Calculated properties

[DFT-PBEsol] lead solute at the Σ3[1-10](112) symmetrical tilt grain boundary in body-centered cubic molybdenum, 1 solute atom per 0.73 nm² (remark: the same calculation in r2SCAN missed its lab check): E_seg,min (from a bulk Mo substitutional site, negative if bound) = -0.37 eV